wurtzite AlN [P63mc], C in an interstitial position (C_i), total magnetic moment 1 μB for q = -1 and 0 μB for q = -2, metastable configuration at q = -2
functional: r²SCAN
configuration-coordinate difference ΔQ between the q = -1 and q = -2 equilibrium geometries: 2.07 amu^½ Å
maximum atomic displacement between charge states -1 and -2: 0.26 Å

Br atom loss from gaseous SiHFBr2 to form SiHFBr
functional: r2SCAN-D4//ωB97X-D3(BJ)
remark: not checked against measurements
BDE at 0 K: 3.98 eV

gas-phase reaction Ru(EtCp)(dmpd) + C6H5OH → Ru(OC6H5)(EtCp) + Hdmpd, second reactant: a molecular model of a phenolic hydroxyl; surface modeled: an oxidised carbon mask, or a resist; Hdmpd: 2,4-dimethyl-1,3-pentadiene, dmpd: 2,4-dimethylpentadienyl
functional: r2SCAN-D4//ωB97X-D3(BJ)
remark: not checked against measurements; the new group bends back onto the metal, which a surface may not allow
298 K reaction enthalpy: 135.2 kJ/mol

tetragonal-phase Hf0.5Zr0.5O2 with space group P42/nmc, epitaxially strained to the (011) plane of the polar phase at -1% biaxial strain, in its own lowest-energy orientation, single Hf16Zr16O64 SQS
functional: HSE06 on r2SCAN+rVV10 geometries
remark: not checked against measurements
theoretical band gap: 5.92 eV

the reaction RhH(PF3)* → RhH* + PF3* on Al/Rh-terminated RhAl(110)
functional: harmonic transition-state theory on RPBE//rev-vdW-DF2
remark: the barrier may be too low, as DFT didn't follow the whole path; an earlier saddle may be higher
log10 k_fwd (s⁻¹) at 200 °C: 2.4
log10 k_fwd (s⁻¹) at 300 °C: 4.2
log10 k_fwd (s⁻¹) at 400 °C: 5.4
log10(k_rev/s⁻¹) at 300 °C, per site at unit coverages: 6.4

RuCp2 adsorbed on fluorinated bixbyite Y2O3(111), with 3.1 bridging F per nm², non-dissociative adsorption, θ = 0.52 nm⁻²
functional: r2SCAN+rVV10
Bader charge on the adsorbate (net, positive for electron loss): 0.02 e
vacuum energy level shift on adsorption: -0.42 eV

PH3 adsorbed on bare Rh(111), coverage 1.01 per nm², intact
functional: rev-vdW-DF2
remark: at best metastable, as a reacted form is lower in r2SCAN+rVV10
minimum P-Rh distance between adsorbate P and surface Rh: 2.22 Å

TiN [Fm-3m], vacancy-mediated Mo diffusion, Ti-site substitutional–vacancy pair, vacancy also on the Ti site
functional: r²SCAN
remark: not checked against measurements; activation energies built on it missed their lab check
activation energy for migration in three dimensions: 4.23 eV
highest saddle-point energy for solute jumps, relative to the most stable solute–vacancy pair: 4.23 eV

pyridine adsorbed on GaN(0001), with NH2 on three in four of the top Ga atoms and NH3 on the rest, non-dissociative adsorption, θ = 0.95 nm⁻²
functional: HSE06-D3//r2SCAN+rVV10
remark: not checked against measurements; the slab has an unscreened polarization field
electronic adsorption energy ΔE_ads, exothermic negative: -0.52 eV

orthorhombic Pca2₁ ZrO2, (001) layer biaxially strained by -1%
functional: r²SCAN
remark: not checked against measurements
theoretical band gap: 4.39 eV

wurtzite AlN with Y on 8.33% of the cation sites, (0001) film at 0% biaxial strain, one quasi-random Al44Y4N48 cell, single domain
functional: LDA
remark: not checked against measurements
stiffness coefficient C11: 349 GPa
stiffness coefficient C12: 146 GPa
stiffness coefficient C13: 121 GPa
stiffness coefficient C33: 315 GPa
stiffness coefficient C44: 104 GPa

Mo [Im-3m], step along [1-10] on the (110) surface, unreconstructed, one layer high, from the vicinal (3 3 -2) surface with terraces 4.7 Å wide
functional: r2SCAN+rVV10 on rescaled PBEsol geometries
remark: such dipoles came out smaller than the few measured ones
step dipole per period along the edge (positive values lower the work function): 0.375 D